Calculated properties

HSE06 run on BaSr₄Ca₈ (C2/m, monoclinic), (100) slab, 6.3 Å slab (remark: doubtful: it includes the strain energy of another functional's geometry) finished: surface energy γ = 0.46 J/m²
PBEsol+DMFT run on Mg₃VO₄ (P2/c, monoclinic) finished: max. long-lived d moment (PM state) = 2.908 Bohr magnetons, maximum instantaneous local moment of a d shell = 2.983 Bohr magnetons
LDA run on chalcopyrite ZnSnP₂, point defect Hf_Zn, site fraction 1/8 (remark: doubtful: the moment doesn't fit the electron count, so bands are partly filled on this k-mesh) finished: total spin moment ms of the cell = 0.513 Bohr magnetons, largest single-site spin moment (m_max) = 0.173 Bohr magnetons
r2SCAN+SOC run on L10 VIr (P4/mmm, tetragonal), point defect Sn_Ir, site fraction 1/16 finished: DOS within ~0.4 eV of EF = 0.897 states/eV per atom
PET-OMAD-S (machine-learned potential) run on Ca₃Pd₉B₂Sn (P-3m1, trigonal), point defect Zr_Ca (12-fold site), site fraction 1/6 finished: energy of substitution = -0.25 eV
PBEsol run on InSbSe2 (R-3m), P substituting for Se, 1 in 14 finished: energy of substitution = 0.71 eV
PBEsol run on β-Ta₂N finished: DOS within ~0.4 eV of EF = 0.368 states/eV per atom
WC run on YInI₆, neutral point defect Vac_Y in a sheet, 32-atom supercell finished: total spin moment ms of the cell = 3 Bohr magnetons, largest single-site spin moment (m_max) = 0.461 Bohr magnetons
rev-vdW-DF2 run on ordered PtSe₁.₅Te₀.₅ (Pm, monoclinic), 2D sheet, 3-layer-thick film (remark: doubtful) finished: workfunction = 4.54 eV
HSE06 run on WPt₁₂ (Im-3, cubic) finished: DOS within ~0.4 eV of EF = 0.752 states/eV per atom
HISS run on Ag2CuAsO4 (P1) finished: theoretical max. energy gap near EF = 1.715 eV, theoretical HOMO-LUMO energy gap ΔEHL = 1.715 eV
r²SCAN run on CaPdGa₂Si (C2, monoclinic) finished: cell volume per atom = 18.2 Å^3/atom
PET-MAD-S 1.6+D3(BJ) (machine-learned potential) run on ordered Ga₀.₆Al₀.₄Sb (C2, monoclinic) finished: cell volume per atom = 28.7 Å^3/atom
r2SCAN+D3(BJ) run on Sb₄ScBi₃Se₆Te₆ (Pm, monoclinic) finished: average bond length from Sc to its 6 closest atoms = 2.856 Å, average bond length from Bi to its 6 closest atoms = 2.994 Å
r2SCAN+D3(BJ) run on Nb₂Mo₂S₇Se (Pm, monoclinic), point defect N_S (site 2 of 7), site fraction 1/14 finished: unit cell dimension a = 5.646 Å, length of lattice vector b = 3.256 Å, c lattice constant = 12.31 Å, mean dopant-site bond length (CN = 3) = 1.998 Å, volumetric strain based on volume per atom = -0.799 %
r2SCAN+SOC run on Ta₂AlC MAX phase (P6₃/mmc, hexagonal), point defect Sn_Al, site fraction 1/8 finished: energy of substitution = 0.93 eV